[r2SCAN+rVV10] initially clean (010) facet of α-phase MoO3 with HF adsorbed to a surface density of 5.4 × 10¹⁴ molecules/cm², reaction HF(g) → HF(surface, split or whole), 1.29 nm² cell (remark: not checked against measurements; a rebuilt layer, which a real surface needn't reach; the slab may be too thin): mean ΔE_rxn from zero up to this coverage = -0.54 eV, ΔE_r averaged over the coverage interval starting at 3.1 nm⁻² and ending at this coverage = -0.67 eV
[r2SCAN+rVV10] F-covered NiAl(110) at a coverage of 1.1 F atoms/nm², starting from the clean surface, reaction 1/2 F2(g) → F(surface), 0.92 nm² cell (remark: this method missed its lab check): mean ΔE_rxn from zero up to this coverage = -3.80 eV